r²SCAN+SOC predicts that an Au dopant on an Ag site (Au_Ag) (13-fold site) in BaMg2Ag4Zn (R-3m, rhombohedral) (1 in 16) has a density of electronic states g(E) within roughly 0.4 eV on either side of the Fermi level of 0.407 states/eV per atom.
r²SCAN+SOC predicts that a Zn dopant on an Ag site (Zn_Ag) in Au4Ag (I4/m, tetragonal) (16.7% Zn) has a density of electronic states g(E) within roughly 0.4 eV on either side of the Fermi level of 0.272 states/eV per atom.
DFT-PBEsol gives a S dopant on a C site (S_C) (next to 6 Ti) in HfTi4C2N3 (R3m, rhombohedral) (1 in 8) a density of electronic states g(E) within roughly 0.4 eV on either side of the Fermi level of 0.335 states/eV per atom.
DFT-PBEsol predicts that the (1 0 0) face of TiCu2 (Cmcm, orthorhombic) (3.9 Å film) has a density of electronic states g(E) within roughly 0.4 eV on either side of the Fermi level of 1.091 states/eV per atom.
DFT (r2SCAN) gives a Zr dopant on an Y site (Zr_Y) in Y2CuO4 (Cmce, orthorhombic) (1 in 8) a density of electronic states g(E) within roughly 0.4 eV on either side of the Fermi level of 0.123 states/eV per atom.
HISS gives Ni substituting for Zn in CaZn2Ga3 (P6/mmm) (1 in 12) a density of electronic states g(E) within roughly 0.4 eV on either side of the Fermi level of 0.262 states/eV per atom.
r²SCAN+SOC predicts that an In dopant on a Mo site (In_Mo) in gamma-MoC (1 in 18) has a density of electronic states g(E) within roughly 0.4 eV on either side of the Fermi level of 0.275 states/eV per atom.
DFT (r2SCAN) gives TaMo2MnRu2 (I4/mmm, tetragonal) a density of electronic states g(E) within roughly 0.4 eV on either side of the Fermi level of 0.934 states/eV per atom.